First-principles data

| formula | case | theory | remark | core-level Zr 3d5/2 binding-energy shift (relative to the substrate's own line) [eV] |
|---|---|---|---|---|
| hydroxylated monoclinic ZrO2(-111) surface (4.5 bridging OH/nm²) | surface Zr atom (bonded to 6 O, and to Cl of the adsorbate; 1.5 Å below the adsorbate-free surface's top heavy atom) beside reacted SiMe3Cl (split into C3H9Si (on O) and Cl (on Zr)), at a coverage of 0.75/nm² | HSE06 ΔSCF on r2SCAN+rVV10 geometries | its lab check passed, but had no case like this; other products may be lower; less sure for a transition metal in a compound | -0.29 |